C4 Pb1 Si3 [P3m1] / GFN1-xTB (tight binding) (remark: without LO-TO splitting) / maximum zone-center phonon frequency (no LO-TO splitting) 858 1/cm
Pb2SnS3 [P-3m1] / PET-OMat-S (machine-learned potential) / volume 26.3 Å3/atom